CsCuThTe3 in Cmcm by DFT-r2SCAN => average volume per atom 37.2 Å³/atom
BaNiC in Pnma, (100) surface by DFT-r2SCAN => E_vac − E_F 1.31 eV
Ba defect in Al4Ga18In14N36 (layer thickness 30 nm) by VASP (PBE+U) => energy level above the valence-band maximum (VBM) 1.038 eV, electron capture barrier 0.210 eV, log₁₀ of the Shockley-Read-Hall (SRH) carrier lifetime -7.53 s, log10 of the internal quantum efficiency (IQE) at 10 A/cm² 0.216 %
OsRh6Ir4 in C2/m by DFT-r2SCAN => E_form -0.02 eV/atom
BaC6 in P63/mmc, (0001) surface by r2SCAN+rVV10 => surface energy σ 0.63 J/m^2
CH3SH molecule on a tin–germanium surface dimer of (100)-oriented germanium strained by −1% by PySCF (PBE-D3) => binding energy of the intact adsorbate 0.694 eV, H-shift barrier 0.271 eV, dissociated-state binding energy E_b 1.68 eV, exothermicity of the dissociation step 0.986 eV
2H-AlGaN2 film 20 microns thick doped at 1.2 x 10^16 cm^-3 by DFT-PBEsol => energy relative to the constituent binaries 7.9 meV per atom
ThNbRh in P4/nmm by r2SCAN+rVV10 => E_form -0.46 eV/atom
iridium monoboride in P-6m2 by r2SCAN+rVV10 => E_form -0.20 eV/atom
PdPtSb2 in P-3m1 by DFT-r2SCAN => E_form -0.45 eV/atom
(001)-oriented Ruddlesden-Popper barium orthoplumbate surface by r2SCAN+rVV10 => IP 4.09 eV
cesium hexafluoronickelate(IV) in Fm-3m by G0W0 with the Bethe-Salpeter equation (from r2SCAN) => G0W0-BSE energy of the first direct exciton 1.36 eV, computed binding energy of the exciton associated with the optical gap 4.68 eV